{"formula": "Zr₄GaC₂", "sg": "Cmcm", "case": "hydrogen interstitial defect (Hᵢ)", "xc": "r²SCAN", "binding energy of one added H atom [eV]": 1.08, "volume that one added H atom takes up [Å³]": 1.2, "change of the cell's net moment with one H atom added [μB]": 0.00}